Zr6Fe2Ga [Immm] / r2SCAN / ρλ along the worst axis 28.0 ×10⁻¹⁶ Ω m² / degree of transport spin polarisation 23 %